crystal; space group; case; theory; remark; result; experiment
ordered Si₀.₅Ge₀.₅; P3m1, no. 156; (0001) plane strained biaxially by +0.8%; PBEsol0; -; theoretical band gap Eg 1.55 eV; Si0.5Ge0.5 (alloy, amorphous): optical gap = 1.43 eV (film, hydrogenated a-Si,Ge:H, about 50 at.% Ge, magnetron sputtered, Tauc plot)
Ge₇Pd₁₆V₆; I-42m, no. 121; -; PBE; -; "lattice parameter a 8.599 angstrom; lattice parameter c 12.26 angstrom"; -
lithium hexafluoroaurate; R-3, no. 148; (0001) plane strained biaxially by -1.6%; PBEsol; without LO-TO splitting; highest Γ-point phonon frequency 618 1/cm; -
HfNi₂Si₂; I4/mmm, no. 139; -; PBE; -; average volume per atom 13.6 Å^3/atom; -